Task: estimate the HISS result for Fe on Ga's site next to a vacancy of N in wurtzite GaN (P63mc) (net spin 5 μB at charge +3 and 4 μB at charge +2, in a metastable form at charge +2) (remark: such values missed their lab check).
Answer: energy released on relaxing charge state +3 from the equilibrium geometry of charge state +2 to its own 0.74 eV, HR factor, q = +3, starting at the q = +2 geometry 30, effective vibrational energy ħΩ of the charge +3 state along the +3/+2 configuration coordinate 21 meV, energy released on relaxing charge state +2 from the equilibrium geometry of charge state +3 to its own 1.21 eV, HR factor, q = +2, starting at the q = +3 geometry 45 and effective vibrational energy ħΩ of the charge +2 state along the +3/+2 configuration coordinate 25 meV

Q: What does HSE06 hybrid DFT give for an Ag substitutional in C (Fd-3m) (total spin moment of 3 μB in the 0 charge state and 2 μB in the -1 charge state) (remark: the spin is unsure; such values missed their lab check)?
A: The energy released on relaxing charge state 0 from the equilibrium geometry of charge state -1 to its own is 0.15 eV, the HR factor, q = 0, starting at the q = -1 geometry is 3.9, the effective vibrational energy ħΩ of the charge 0 state along the 0/-1 configuration coordinate is 37 meV, the energy released on relaxing charge state -1 from the equilibrium geometry of charge state 0 to its own is 0.12 eV, the HR factor, q = -1, starting at the q = 0 geometry is 3.5 and the effective vibrational energy ħΩ of the charge -1 state along the 0/-1 configuration coordinate is 35 meV.

Task: estimate the r2SCAN meta-GGA result for a defect pair of an Y dopant on a Zr site and an O vacancy in ordered Hf0.5Zr0.5O2 (Pc) (O site, 1 Hf + 2 Zr neighbours at a mean 2.11 Å, net moment 1 μB at charge 0 and 0 μB at charge -1, metastable form at charge -1) (remark: the pair isn't bound at some charges; such values missed their lab check).
Answer: energy released on relaxing charge state 0 from the equilibrium geometry of charge state -1 to its own 0.83 eV, HR factor, q = 0, starting at the q = -1 geometry 21, effective vibrational energy ħΩ of the charge 0 state along the 0/-1 configuration coordinate 31 meV, energy released on relaxing charge state -1 from the equilibrium geometry of charge state 0 to its own 0.77 eV, HR factor, q = -1, starting at the q = 0 geometry 20 and effective vibrational energy ħΩ of the charge -1 state along the 0/-1 configuration coordinate 30 meV

Task: estimate the DD-r2SCAN result for a defect pair of a Si-on-C antisite defect and an O interstitial defect in 4H-SiC (C_h site, net magnetic moment 0 μB at q = +2 and 1 μB at q = +1, not the lowest-energy form but a metastable one at q = +1) (remark: one charge is never the lowest (negative U); such values missed their lab check).
Answer: energy released on relaxing charge state +2 from the equilibrium geometry of charge state +1 to its own 1.30 eV, HR factor, q = +2, starting at the q = +1 geometry 31, effective vibrational energy ħΩ of the charge +2 state along the +2/+1 configuration coordinate 41 meV, energy released on relaxing charge state +1 from the equilibrium geometry of charge state +2 to its own 0.93 eV, HR factor, q = +1, starting at the q = +2 geometry 26 and effective vibrational energy ħΩ of the charge +1 state along the +2/+1 configuration coordinate 33 meV

Q: What does DD-r2SCAN give for a defect pair of a S dopant on an O site and a Li interstitial defect in α-quartz SiO2 (P3_221) (total spin moment of 0 μB in the +1 charge state and 1 μB in the 0 charge state) (remark: one charge is never the lowest (negative U); the pair isn't bound at some charges; such values missed their lab check)?
A: The energy released on relaxing charge state +1 from the equilibrium geometry of charge state 0 to its own is 5.03 eV.

Task: estimate the r2SCAN meta-GGA result for a defect pair of a Mg dopant on a Si site and a Ti dopant on a Si site in beta-Si3N4 (total spin moment of 1 μB in the +1 charge state and 0 μB in the 0 charge state) (remark: the spin is unsure; one charge would lose its carrier to a band; depends on the cell's size; such values missed their lab check).
Answer: energy released on relaxing charge state +1 from the equilibrium geometry of charge state 0 to its own 0.25 eV, HR factor, q = +1, starting at the q = 0 geometry 2.5, effective vibrational energy ħΩ of the charge +1 state along the +1/0 configuration coordinate 49 meV, energy released on relaxing charge state 0 from the equilibrium geometry of charge state +1 to its own 0.28 eV, HR factor, q = 0, starting at the q = +1 geometry 2.7 and effective vibrational energy ħΩ of the charge 0 state along the +1/0 configuration coordinate 64 meV

Task: estimate the HSE06 hybrid DFT result for Ag on In's site in bixbyite In2O3 (Ia-3) (on the In site with 6 O neighbours at a mean 2.18 Å, net spin 0 μB at charge +2 and 1 μB at charge +1) (remark: a lower electronic state was found; such values missed their lab check).
Answer: energy released on relaxing charge state +2 from the equilibrium geometry of charge state +1 to its own 0.86 eV, HR factor, q = +2, starting at the q = +1 geometry 18, effective vibrational energy ħΩ of the charge +2 state along the +2/+1 configuration coordinate 43 meV, energy released on relaxing charge state +1 from the equilibrium geometry of charge state +2 to its own 0.98 eV, HR factor, q = +1, starting at the q = +2 geometry 24 and effective vibrational energy ħΩ of the charge +1 state along the +2/+1 configuration coordinate 37 meV

Task: estimate the HISS result for a native B interstitial in BN (F-43m) (total spin moment of 1 μB in the 0 charge state and 0 μB in the -1 charge state) (remark: such values missed their lab check).
Answer: energy released on relaxing charge state 0 from the equilibrium geometry of charge state -1 to its own 0.56 eV, HR factor, q = 0, starting at the q = -1 geometry 4.0, effective vibrational energy ħΩ of the charge 0 state along the 0/-1 configuration coordinate 133 meV, energy released on relaxing charge state -1 from the equilibrium geometry of charge state 0 to its own 0.55 eV, HR factor, q = -1, starting at the q = 0 geometry 3.9 and effective vibrational energy ħΩ of the charge -1 state along the 0/-1 configuration coordinate 134 meV

Q: What does HSE06 hybrid DFT give for a W dopant on a Sb site in stibnite (Sb2S3) (Wyckoff position 4c, coordinated by 5 S at an average distance of 2.70 Å) (remark: a charge may not be stable; unreliable, as a larger cell changes the relaxation energy greatly)?
A: The reorganisation energy λ for electron capture by a centre of charge +2 is 0.29 eV and the average phonon energy ⟨ħω⟩ for electron trapping at a defect of charge +2 is 32 meV.

Task: estimate the HISS result for Pb on Ga's site in beta-Ga2O3 (C2/m) (on the Ga site with 6 O neighbours at a mean 2.00 Å, net spin 0 μB at charge +1 and 1 μB at charge 0) (remark: one charge is never the lowest (negative U); such values missed their lab check).
Answer: energy released on relaxing charge state +1 from the equilibrium geometry of charge state 0 to its own 1.44 eV, HR factor, q = +1, starting at the q = 0 geometry 31, effective vibrational energy ħΩ of the charge +1 state along the +1/0 configuration coordinate 42 meV and effective vibrational energy ħΩ of the charge 0 state along the +1/0 configuration coordinate 37 meV

Q: What does r2SCAN meta-GGA give for a defect pair of a native O interstitial and a native O interstitial in InGaZnO4 (P2/m) (cation-ordered structure, total magnetic moment 1 μB for q = +1 and 0 μB for q = 0) (remark: one charge is never the lowest (negative U); the pair isn't bound at some charges; one charge would lose its carrier to a band; from an extrapolated curve; such values missed their lab check)?
A: The energy released on relaxing charge state +1 from the equilibrium geometry of charge state 0 to its own is 0.68 eV.

Q: What does HSE06 hybrid DFT give for a defect pair of an Au substitutional and a N substitutional in Si (total spin moment of 1 μB in the +1 charge state and 2 μB in the 0 charge state) (remark: the spin is unsure; such values missed their lab check)?
A: The energy released on relaxing charge state +1 from the equilibrium geometry of charge state 0 to its own is 0.11 eV, the HR factor, q = +1, starting at the q = 0 geometry is 6.0, the effective vibrational energy ħΩ of the charge +1 state along the +1/0 configuration coordinate is 19 meV, the energy released on relaxing charge state 0 from the equilibrium geometry of charge state +1 to its own is 0.12 eV, the HR factor, q = 0, starting at the q = +1 geometry is 6.2 and the effective vibrational energy ħΩ of the charge 0 state along the +1/0 configuration coordinate is 19 meV.

Q: What does DD-r2SCAN give for a defect pair of a Ga dopant on an Al site and a H interstitial defect in alpha-Al2O3 (R-3c) (total spin moment of 1 μB in the 0 charge state and 0 μB in the -1 charge state) (remark: one charge is never the lowest (negative U); such values missed their lab check)?
A: The energy released on relaxing charge state 0 from the equilibrium geometry of charge state -1 to its own is 2.35 eV, the HR factor, q = 0, starting at the q = -1 geometry is 50, the effective vibrational energy ħΩ of the charge 0 state along the 0/-1 configuration coordinate is 42 meV, the energy released on relaxing charge state -1 from the equilibrium geometry of charge state 0 to its own is 2.48 eV, the HR factor, q = -1, starting at the q = 0 geometry is 49 and the effective vibrational energy ħΩ of the charge -1 state along the 0/-1 configuration coordinate is 46 meV.

Q: What does r2SCAN meta-GGA give for a native N interstitial in AlN (total spin moment of 1 μB in the +2 charge state and 2 μB in the +1 charge state) (remark: one charge would lose its carrier to a band; from an extrapolated curve; such values missed their lab check)?
A: The energy released on relaxing charge state +2 from the equilibrium geometry of charge state +1 to its own is 0.72 eV and the HR factor, q = +2, starting at the q = +1 geometry is 16.

Q: What does DD-r2SCAN give for N on O's site next to Ta on Hf's site in monoclinic HfO2 (P21/c) (on the O site with 3 Hf neighbours at a mean 2.08 Å, net spin 0 μB at charge +2 and 1 μB at charge +1) (remark: one charge is never the lowest (negative U); a lower electronic state was found; such values missed their lab check)?
A: The energy released on relaxing charge state +2 from the equilibrium geometry of charge state +1 to its own is 2.21 eV and the energy released on relaxing charge state +1 from the equilibrium geometry of charge state +2 to its own is 3.96 eV.

Q: What does HISS give for B on Ge's site next to N on Ge's site in diamond-cubic Ge (Fd-3m) (net spin 2 μB at charge -2 and 1 μB at charge -3) (remark: one charge is never the lowest (negative U); the spin is unsure; it has rearranged away from the named sites; the pair isn't bound at some charges; such values missed their lab check)?
A: The energy released on relaxing charge state -2 from the equilibrium geometry of charge state -3 to its own is 0.22 eV, the HR factor, q = -2, starting at the q = -3 geometry is 12, the effective vibrational energy ħΩ of the charge -2 state along the -2/-3 configuration coordinate is 18 meV, the energy released on relaxing charge state -3 from the equilibrium geometry of charge state -2 to its own is 0.14 eV, the HR factor, q = -3, starting at the q = -2 geometry is 9.5 and the effective vibrational energy ħΩ of the charge -3 state along the -2/-3 configuration coordinate is 14 meV.